amorphous Al2O3 surface with an OH density of 7.2 nm⁻², reaction O-H* + MoO2Cl2 → O-MoO2Cl* + HCl at a full inhibitor layer of acetylacetone (enol) (bound by Hacac + OH* → C5H7O2* + H2O; 3.6 per nm²), 10 Pa gas pressure, 1.11 nm² cell by transition-state theory on HSE06-D3(BJ)//r2SCAN+rVV10 (remark: not checked against measurements; one patch of a glass that a learned potential made; the slab has a lower form; with estimated vibrations) => log10 of the net rate per site in s⁻¹, ignoring competing reactions (250 °C) -7.7, log10 of the net rate per site in s⁻¹, ignoring competing reactions (400 °C) -6.1, log10 of the net rate per site in s⁻¹, ignoring competing reactions (550 °C) -5.0